## tetragonal TiNbCu6 in P4/mmm
GGA-PBEsol results
C33: 195.6 GPa
C44: 102.9 GPa
ν_VRH: 0.364
isotropic aggregate V_P: 5.309 km/s
transverse sound velocity v_t of the polycrystalline aggregate: 2.455 km/s
elastic-constant Debye temperature T_D: 353.1 K

## RbLiTeI6 in P312
GGA-PBEsol results
C33: 8.15 GPa
C44: 4.33 GPa
ν_VRH: 0.322
isotropic aggregate V_P: 1.838 km/s
transverse sound velocity v_t of the polycrystalline aggregate: 0.942 km/s
elastic-constant Debye temperature T_D: 88.96 K